Calculated properties

* interstitial H at the coincidence interface of C54 TiSi2(001) with Si-terminated 3C-SiC(111), one solute in every 0.59 nm², 3:7 surface cells coincident, 10.7° twist, SiC lattice strained by 1.6% and 1%, axes ordered from a (shortest) to c (longest): RPBE (remark: the same calculation in r2SCAN missed its lab check; an idealized interface, with no sites tried inside the SiC) change in ideal work of separation per segregant atom, Rice-Wang thermodynamic model, segregant on the TiSi2 fracture surface (negative if embrittling) -0.60 eV